Computed values

compound, symmetry, system, functional, result
orthorhombic Ba₃Sn₅, Cmcm, -, DFT (r2SCAN), longest distance from Ba to its first shell of neighbours 3.939 Å
orthorhombic BaGe₂Ru₂, Fddd, ε_biax = -1.5% in the (010) plane, DFT (r2SCAN), longest distance from Ba to its first shell of neighbours 3.710 Å; strain normal to the (010) plane 1.262 %
high-temperature barium metasilicate, -, -, DFT (r2SCAN), longest distance from Ba to its first shell of neighbours 3.037 Å